Task: estimate the DFT-r2SCAN result for a (110) slab of RhNi₄ (I4/m) (film 7.9 angstroms in thickness).
Answer: electronic density of states near the Fermi level (within about 0.2 eV) 1.112 states/eV per atom, spin polarization around the Fermi energy -70.91 % and maximum site-projected spin moment 1.017 Bohr magnetons